| Formula | Case | Theory | Remark | Result |
|---|---|---|---|---|
| non-crystalline In–Ga–Zn oxide with [In]:[Ga]:[Zn] = 3:1:2 | O atom (bonded to 2 In and 2 Zn; to 3 In and 1 Zn without the defect; 2.53 Å from the defect) at an O vacancy holding one H (charge -1; as H on metal; the missing O was bonded to 3 In and 1 Zn; nearest metals In at 1.7 Å, In at 2.1 Å, In at 2.5 Å, In at 2.7 Å and Zn at 3.7 Å) | r²SCAN | not checked against measurements; a learned potential made the glass; it may ionize in a larger cell; metals trap two of the electrons, and in HSE06 such forms are almost never as stable as charge +1; without the cell's charged background, about 0.2 eV higher per unit of positive charge; with the core hole its sign may differ | O 1s binding energy shift in the initial-state approximation, relative to the O mean in the pristine film -0.55 eV; O 1s binding energy shift without final-state effects, relative to the same atom in the absence of the defect -0.01 eV |
| surface-hydroxylated m-HfO2(-111) (2.3 OH_t and 2.3 OH_br per nm²) | Si atom (bonded to N and 3 C) of intact adsorbed trimethyl(pyrrolidino)silane, coverage 0.76 per nm² | HSE06 ΔSCF on r2SCAN+rVV10 geometries | not checked against measurements | core-level Si 2p3/2 binding-energy shift (relative to Si bonded to N and 3 C in gaseous SiMe3(NC4H8)) 0.23 eV |
| dissociation of adsorbed SiH3OH into SiH2OH* and H* on Si-terminated t-WSi2(112) (tetragonal) | - | r2SCAN+rVV10//rev-vdW-DF2 | not checked against measurements | reaction energy relative to isolated adsorbed species, without coadsorbate interactions -1.20 eV |
| aqueous equilibrium [Ce(NH2OH)(H2O)7]³⁺ ⇌ [Ce(NH2O)(H2O)6]²⁺ + H2O + H⁺ | ligand, in any protonation state: hydroxylamine | ωB97M-V/SMD//B3LYP-D4 with no outer waters and a literature proton hydration energy | this method missed its lab check; the method's mean absolute error on like measurements is 4.1 log units | ionisation constant pKa at 25 °C 3.7; standard reaction free energy ΔG° at 25 °C 21.2 kJ mol⁻¹ |